Simulation summary

r2SCAN ΔSCF on r2SCAN+rVV10 geometries run on Ge(100)-(2×1), with one H on each dimer atom, O atom (in HO3; bonded to O, and to Ge of the surface) of reacted O3 (turned into HO3 (with H from the slab, on Ge)), coverage 0.78 per nm² (remark: not checked against measurements; other products may be lower; less sure, as electrons probably drifted into a level that the hole pulls down) finished: O 1s BE shift (reference: O attached to O in O3 vapor) = -5.24 eV, final-state contribution to the O 1s core-level shift relative to O bonded to O in gas-phase O3 = -3.26 eV